compound & space group & system & method & remark & result \\
\hline
La atom inserted into amorphous La$_{2}$Si$_{2}$O$_{7}$ & - & charge +3, mean over cells' lowest sites & r²SCAN & this method missed its lab check; a learned potential made the glass & d$_{min}$(La–X), X = any neighbouring atom 2.26 Å \\
bare amorphous Al2O3 & - & F atom (bonded to Al of the surface) of reacted CF2 (split into CF (on Al and O) and F (on Al)), coverage 0.90 per nm² & PBEsol ΔSCF on r²SCAN+rVV10 geometries & not checked against measurements; one small patch, and a learned potential made the glass; other products may be lower & chemical shift ΔE$_{b}$ of the fluorine 1s binding energy relative to fluorine bonded to carbon in CF$_{2}$ vapour -5.31 eV \\
pristine Ir(111) & - & ordered monolayer of the thiol C11H25NS (R-SH → RS* + ½ H2, R = 11-aminoundecyl), 5.24 molecules per nm², 1 per cell & BEEF-vdW on rev-vdW-DF2 geometries & not checked against measurements; a thicker slab probably binds a little more strongly & monolayer formation energy per molecule from the uncoated substrate and the vapor (negative values favorable) -2.12 eV \\
adsorbed SiH$_{3}$SiH$_{2}$ on the silicon-terminated (111) surface of NiSi$_{2}$ already bearing 1.7 PF$_{3}$ per square nanometer & - & 1.15 nm² cell & optB88-vdW//rev-vdW-DF2 & the same calculation in rev-vdW-DF2 missed its lab check on clean surfaces; an adsorbed state may be short-lived & formation energy relative to SiH$_{4}$(g) and H$_{2}$(g) -0.91 eV; shift in adsorption energy vs. the clean surface (positive if weaker) -0.16 eV \\
PH$_{3}$ on the (101) surface of α-cristobalite SiO$_{2}$ carrying 4.9 NH$_{2}$ groups per nm² & - & coverage 0.61 per nm², intact & r²SCAN+rVV10 & the surface is metastable, as it has a lower form & slab deformation energy 0.01 eV; adsorbate preparation energy 0.00 eV; ΔE$_{int}$ of the deformed adsorbate and slab -0.31 eV; change in nonlocal dispersion energy on adsorption -0.15 eV; change in vibrational zero-point energy (ZPE) due to adsorption 0.04 eV; highest adsorbate harmonic frequency 2439 cm^-1 \\
indium in place of an hafnium atom in amorphous Hf$_{41}$Si$_{11}$N$_{48}$ & - & mean over sites & RPBE on r²SCAN geometries & not checked against measurements; a learned potential made the glass & substitution energy relative to bulk In and bulk Hf 3.55 eV \\
(0001)-oriented β-Si$_{3}$N$_{4}$ with 6.0 NH$_{2}$ and 6.0 NH surface species per nm² & - & band of the less bonded N-H stretch of hydrogen-bonded NH2 bonded to Hf and Si (one mode per cell) at the reacting site before the step N-HfCl3* + N2H4 → N-HfCl2(NHNH2)* + HCl (earlier: HfCl4 binds at N-H and loses Cl as HCl), 1.5 nm² cell & GGA-PBEsol & not checked against measurements & absolute IR intensity A per cell (E-field perpendicular to the surface) 0.2 km/mol \\
hydroxylated m-HfO$_{2}$(001) at a bridging OH coverage of 7.6 nm⁻² & - & adsorbed product of the step O-H* + Ta(NMe2)5 → O-Ta(NMe2)4* + HNMe2, coverage 0.95 per nm² & r²SCAN on r²SCAN+rVV10 geometries & the product may have lower forms & ΔE$_{vac}$ relative to the adsorbate-free surface -0.75 eV \\
hydroxyl-terminated wurtzite ZnO(0001) with bridging OH at a surface density of 5.6 nm⁻² & - & F atom (bonded to Zn of the surface) of intact adsorbed ClF3, coverage 0.92 per nm² & PBEsol ΔSCF on r²SCAN+rVV10 geometries & not checked against measurements; the slab has an unscreened polarization field; partly dissociated, with a bond stretched by over 18%; at best metastable, as a reacted form is lower; a bond of the surface opens & F 1s XPS peak shift on the binding-energy scale (zero at F bonded to Cl in gas-phase ClF$_{3}$, with its heavy neighbor 1.71 Å away) -5.45 eV \\
OH-terminated amorphous InGaZnO$_{4}$ (6.9 OH nm⁻²) & - & band of the Ga-O stretch of O bonded to Ga and Si (one mode per cell) at the reacting site after the step O-SiH3* + H2O → O-SiH2(OH)* + H2 (earlier: SiH3(NiPr2) binds at O-H and loses NiPr2 as HNiPr2), 1.2 nm² cell & rev-vdW-DF2 & such values missed their lab check in r2SCAN+rVV10; one small patch, and a learned potential made the glass; the product may have lower forms & harm. freq. 516 cm^-1 \\
amorphous indium gallium oxide with an atomic In:Ga ratio of 1:5 & - & O atom (bonded to 1 In and 3 Ga; to 1 In and 2 Ga without the defect; 3.92 Å from the defect) at an O vacancy (charge +2; the missing O was bonded to 3 Ga; nearest metals Ga at 1.9 Å, Ga at 2.2 Å, Ga at 2.8 Å, Ga at 3.0 Å and Ga at 3.3 Å) & HSE06 on r²SCAN geometries & such values missed their lab check; a learned potential made the glass; includes a lasting rearrangement of the glass & NQCC C_Q for ¹⁷O -2.29 MHz \\
ZnO:Re (P63mc, [Re] = 1.2×10²¹ cm⁻³, 2.78% of Zn sites) & - & periodic array of neutral dopants, at the undoped r2SCAN lattice, site symmetry 1, no spin-orbit coupling & LAK on r²SCAN geometries & not checked against measurements; another form is close in energy, and other methods may prefer it & magnetic moment per impurity atom 3 μ_B; site-projected magnetic moment of Re 2.41 μ_B; magnetic moment on the neighbours of Re 0.30 μ_B \\
gas-phase reaction of HfI$_{4}$ with (CH$_{3}$)$_{3}$CNH$_{2}$ to form Hf((CH$_{3}$)$_{3}$CNH)I3 by proton transfer and HI elimination & - & - & ωB97M-V//ωB97X-D3(BJ) & this method missed its lab check on transition metals' reaction enthalpies & enthalpy change of the reaction at 298 K 36.9 kJ/mol; ΔG$_{rxn}$ (100 °C, 1 bar) 38.3 kJ/mol; ΔG$_{rxn}$ (200 °C, 1 bar) 39.0 kJ/mol; ΔG$_{rxn}$ (300 °C, 1 bar) 39.7 kJ/mol; ΔG$_{rxn}$ (400 °C, 1 bar) 40.3 kJ/mol \\
SiCl$_{2}$* → SiCl* + Cl* on Rh(100) & - & - & optB88-vdW//rev-vdW-DF2 & not checked against measurements & reaction energy for separately adsorbed reactants and products -1.25 eV \\
intermetallic NbAl$_{3}$ & I4/mmm, tetragonal & vacancy-assisted calcium migration, on Al's site, paired with a vacancy of Al & optB86b-vdW on r²SCAN geometries & not checked against measurements & impurity–vacancy binding energy (positive if attractive) 0.04 eV \\
O interstitial near the amorphous HfO$_{2}$/amorphous InGaZn$_{4}$O$_{7}$ interface & - & 1.0 Å into the amorphous InGaZn4O7 from interface 2, bonded to 2 O at charge +2, bonded to 2 Hf + 1 Zn at charge -2 & HSE & one site in one model; a metastable level; this method missed its lab check & thermodynamic transition level ε(+2/+1) relative to the valence band maximum of amorphous InGaZn$_{4}$O$_{7}$ 1.46 eV; thermodynamic transition level (+2/+1), energy below the conduction band minimum of amorphous InGaZn$_{4}$O$_{7}$ 1.01 eV; thermodynamic transition level ε(+2/+1) relative to the valence band maximum of amorphous HfO$_{2}$ 1.48 eV; thermodynamic transition level (+2/+1), energy below the conduction band minimum of amorphous HfO$_{2}$ 4.07 eV \\
amorphous In-Ga-Zn oxide (In:Ga:Zn = 1:3:6) & - & O atom (bonded to 1 Ga and 2 Zn; 2.77 Å from the defect) at interstitial H (charge +1; as a hydroxyl; nearest metals Zn at 2.3 Å, Zn at 2.4 Å, Ga at 2.5 Å, Zn at 2.6 Å and Ga at 2.7 Å) & HSE06 on r²SCAN geometries & such values missed their lab check; a learned potential made the glass & NQCC C_Q for ¹⁷O 4.07 MHz \\
palladium silicide Pd$_{2}$Si & P-62m, hexagonal & carbon interstitial defect (C$_{\mathrm{i}}$), under 1 bar each of CH4 and H2, if no compound forms & r²SCAN+rVV10 on rescaled r²SCAN geometries & not checked against measurements & log₁₀ solubility of C (C/host atomic ratio) at 100 °C -40.2; log₁₀ solubility of C (C/host atomic ratio) at 400 °C -20.2; log₁₀ solubility of C (C/host atomic ratio) at 800 °C -10.6 \\
H-passivated 2×1 Si(100) surface with each dimer atom capped by a single H & - & one impact of a neutral 25 eV Ne atom, incident along the normal, on a line that passes 1.92 Å from Si 1.2 Å below the top and 0.14 Å from Si 2.5 Å below the top, slab at 0 K, at the moment of the greatest force on the projectile & r²SCAN molecular dynamics & one trajectory, not a mean & F$_{projectile}$ 41.3 eV/Å; distance between the projectile and the nearest Si atom 1.22 Å; kinetic energy (KE) of the impinging particle 4.27 eV \\
intermediate in the aqueous cleavage of the Si-O bond of Si(OH)2-O in the ring Si(OH)2O(SiH2O) (a cluster model of strained SiO2) by H2F3⁻ & - & 3 further explicit waters, etchant at 1 mol/L, associative path; at this point: adduct & ωB97M-V/SMD//B3LYP-D4 & - & Si(central)–O(leaving) Wiberg index 0.46; IAO partial charge of the central Si 1.91 e; leaving O atom charge (IAO) -1.02 e; Wiberg bond index (WBI) for the new Si-F bond 0.52 \\
silicon-doped InSb (F-43m) with a dopant concentration of 4.5×10²⁰ atoms/cm³ (3.12% of the antimony replaced) & - & periodic array of neutral dopants, at the undoped r2SCAN+rVV10 lattice, no spin-orbit coupling & HSE06 on r²SCAN geometries & not checked against measurements & E$_{VBM}$ − E$_{F}$ of the pure host at equal hole concentration with a homogeneous compensating background charge 0.205 eV \\
indium aluminum phosphide InAlP$_{2}$ & P-4m2, tetragonal & germanium on the phosphorus site (GeP) & HSE & not checked against measurements & emission FWHM at 300 K for electron capture in charge state 0 0.31 eV \\
V_O + N near the interface of a-HfO$_{2}$ on a-SiO$_{2}$ & - & 0.8 Å into the amorphous SiO2 from interface 1 & HISS & one site in one model; the same calculation in HSE06 missed its lab check & thermodynamic transition level ε(+1/0) relative to the valence band maximum of amorphous HfO$_{2}$ 0.97 eV; thermodynamic transition level ε(0/-1) relative to the valence band maximum of amorphous HfO$_{2}$ 2.33 eV \\
pristine Mo(110) & - & ordered monolayer of the carboxylic acid C7H5F9O2 (R-COOH → RCOO* + ½ H2, R = 1H,1H,2H,2H-perfluorohexyl) & BEEF-vdW on rev-vdW-DF2 geometries & not checked against measurements; a small difference, which magnifies errors; at one density or more, a carboxylate has bent over, and binds through its carbon too & differential reaction energy per molecule from 2.38 to 2.86 molecules/nm² (negative = favorable) -1.8 eV; differential reaction energy per molecule from 2.86 to 3.58 molecules/nm² (negative = favorable) -2.3 eV \\
p(2×2) asymmetric-dimer phase of clean Si$_{0.5}$Ge$_{0.5}$(100) & - & surface Si atom (bonded to 2 Si and Ge, and to N of the adsorbate; 0.6 Å below the adsorbate-free surface's top heavy atom) beside intact adsorbed Hf(NMe2)4, coverage 0.82 per nm² & r²SCAN on r²SCAN+rVV10 geometries & one random arrangement of the alloy; a bond of the surface opens & atoms-in-molecules (AIM) charge on Si in the ground state 0.61 e; Bader charge of Si with the core hole (hole charge included) -0.33 e \\
gaseous AsH2(tBu) & - & name: (tert-butyl)arsine & binary-encounter-Bethe (BEB) theory on G0W0 levels//ωB97X-D3(BJ) & not checked against measurements & 70 eV total electron ionisation (EI) cross-section 16.8 Å²; 100 eV total electron ionisation (EI) cross-section 16.0 Å²; 200 eV total electron ionisation (EI) cross-section 12.3 Å²; 500 eV total electron ionisation (EI) cross-section 7.00 Å²; 1000 eV total electron ionisation (EI) cross-section 4.20 Å² \\
niobium nitride NbN & P-6m2, hexagonal & vacancy-assisted cadmium migration, on Nb's site, paired with a vacancy of Nb & RPBE on r²SCAN geometries & not checked against measurements & impurity–vacancy binding energy (positive if attractive) 0.61 eV \\
gas-phase ion-pair formation e⁻ + Te(OH)(OtBu) → Te(OH)⁻ + OtBu⁺ (rearranged) + e⁻ & - & - & CCSD(T)//ωB97X-D3(BJ) & not checked against measurements & 0 K thermochemical limit for the reaction 6.68 eV \\
Ag & Fm-3m, cubic & freestanding 0.71-nm-thick (111)-oriented thin film, 3 atomic layers, with 6.9 N atoms/nm² adsorbed in an ordered layer on the top face & PBEsol on rescaled r²SCAN geometries & - & max. site magnetic moment 0.00 μ_B \\
pristine Au(111) & - & ordered monolayer of the carboxylic acid C12H24O2 (R-COOH → RCOO* + ½ H2, R = undecyl), 3.92 molecules per nm², 2 per cell & optB88-vdW on rev-vdW-DF2 geometries & not checked against measurements; noisy by about 0.05 eV; without the herringbone reconstruction & work function Φ of the uncoated substrate 5.50 eV \\
zinc blende AlN with C on 2.08% of the anion sites and O on 2.08% of the anion sites & - & stress-free, Al48CN46O cell & LDA & not checked against measurements & energy relative to the wurtzite-type (B4) structure 46.1 meV per formula unit \\
a Si dangling bond (backed by two O and one Si) near the interface of SiO2 on Si0.75Ge0.25(110) strained to Si & - & 1.4 Å into the amorphous SiO2 from interface 1, total charge 0, reaction: Si-H + HCl → Si-Cl + H2 & HISS & one path at one site in one model; the products have a lower arrangement; not checked against measurements & reverse activation energy 1.74 eV; ΔE = E$_{final}$ − E$_{initial}$ -0.28 eV \\